DFT results

Q: What does r2SCAN+rVV10//rev-vdW-DF2 give for the reaction RuCl4* → RuCl3* + Cl* on Ru(0001) precovered with 4.9 C2H5 per nm² (1.02 nm² cell) (remark: the same calculation in rev-vdW-DF2 missed its lab check on clean surfaces' barriers; the layer rearranges into a higher form than its reference, and a lower one may exist; the layer has a lower arrangement that the search missed; the barrier may be too high, as the path starts above the reactants' lowest state; the search may have missed a lower arrangement of the layer; may be bound too weakly, as this method favours another spin)?
A: The activation barrier from the adsorbed reactant is 1.10 eV.

Q: What does r2SCAN+rVV10//rev-vdW-DF2 give for the reaction Ir(CH2CHCHCH2)(Cp)* → Ir(CH2CHCCH2)(Cp)* + H* on Ir(211) precovered with 7.7 NH per nm² (1.82 nm² cell) (remark: the same calculation in rev-vdW-DF2 missed its lab check on clean surfaces' barriers; the barrier may be too high, as the path starts above the reactants' lowest state)?
A: The activation barrier from the adsorbed reactant is 1.03 eV.

Task: estimate the r2SCAN+rVV10//rev-vdW-DF2 result for CH3CH2I* → CH3CHI* + H* on Mo(110) already carrying 2.7 × 10¹⁴ CH2CHCH2/cm² (1.12 nm² cell) (remark: the same calculation in rev-vdW-DF2 missed its lab check on clean surfaces' barriers; the barrier may be too high, as the path starts above the reactants' lowest state; a reactant or product has no intact minimum; further bonds break past the saddle).
Answer: activation barrier from the adsorbed reactant 0.86 eV

Task: estimate the optB88-vdW//rev-vdW-DF2 result for H atom transfer from adsorbed CH3NHCH2CH2N(CH3)CH3 to the Al-terminated Ni2Al3(10-11) surface, leaving CH3N(CH3)CH2CH2NCH3* (remark: the same calculation in rev-vdW-DF2 missed its lab check).
Answer: activation barrier from the adsorbed reactant 0.65 eV and energy of the transition state relative to the gas-phase reactant -1.30 eV

Q: What does optB88-vdW//rev-vdW-DF2 give for the reaction AlCpI* → Al(Cp)* + I* on Al/Cu-terminated η2-CuAl(001) (axes b < c < a) (remark: the same calculation in rev-vdW-DF2 missed its lab check; an adsorbate has partly split)?
A: The activation barrier from the adsorbed reactant is 0.26 eV.

Q: What does r2SCAN+rVV10//rev-vdW-DF2 give for the reaction IrCl(CO)* → IrCl* + CO* on Si-terminated IrSi(011) (axes b < a < c) precovered with 2.5 Cl per nm² (1.57 nm² cell) (remark: the same calculation in rev-vdW-DF2 missed its lab check on clean surfaces' barriers; an adsorbed state may be short-lived)?
A: The activation barrier from the adsorbed reactant is 1.15 eV.

Q: What does r2SCAN+rVV10//rev-vdW-DF2 give for the reaction AlH(CH3)2* → AlH(CH3)* + CH3* on Al-terminated RuAl(100) precovered with 1.9 tmm per nm² (1.07 nm² cell, tmm: trimethylenemethane) (remark: the same calculation in rev-vdW-DF2 missed its lab check on clean surfaces' barriers)?
A: The activation barrier from the adsorbed reactant is 1.21 eV, the reverse activation barrier from the separately adsorbed products is 0.75 eV, the energy of the transition state relative to the gas-phase reactant is -1.04 eV and the energy of the transition state less that on the clean surface, both relative to the gas is 0.38 eV.

Q: What does RPBE//rev-vdW-DF2 give for the reaction MoO2Cl2* → MoO2Cl* + Cl* on Si-terminated Mo3Si(110) precovered with 17.7 Mo per nm² (1.35 nm² cell) (remark: an adsorbed state may be short-lived; it may split as it lands)?
A: The activation barrier from the adsorbed reactant is 0.01 eV.

Q: What does r2SCAN+rVV10//rev-vdW-DF2 give for H loss from adsorbed NH3 to give NH2* and H* on the Al/Ni termination of NiAl(110) after preadsorption of 6.4 NH/nm² (0.94 nm² cell) (remark: the same calculation in rev-vdW-DF2 missed its lab check on clean surfaces' barriers; the surface itself rearranges)?
A: The activation barrier from the adsorbed reactant is 0.94 eV.

Q: What does rev-vdW-DF2 give for the reaction AlH2(Me-amd)* → AlH(Me-amd)* + H* on Co(0001) (Me-amd: N,N'-dimethylacetamidinate) (remark: this method missed its lab check; the barrier may be too low, as DFT didn't follow the whole path)?
A: The activation barrier from the adsorbed reactant is 0.14 eV and the energy of the transition state relative to the gas-phase reactant is -2.18 eV.

Q: What does r2SCAN+rVV10//rev-vdW-DF2 give for SiClF3(a) → SiF3(a) + Cl(a) on CoSi2(110)-Co/Si (remark: the same calculation in rev-vdW-DF2 missed its lab check)?
A: The activation barrier from the adsorbed reactant is 0.59 eV and the energy of the transition state relative to the gas-phase reactant is 0.21 eV.

Task: estimate the optB88-vdW//rev-vdW-DF2 result for the reaction CH2CHCHO* → CH2CHCO* + H* on Ni(111) (remark: the same calculation in rev-vdW-DF2 missed its lab check).
Answer: activation barrier from the adsorbed reactant 0.64 eV and energy of the transition state relative to the gas-phase reactant -1.14 eV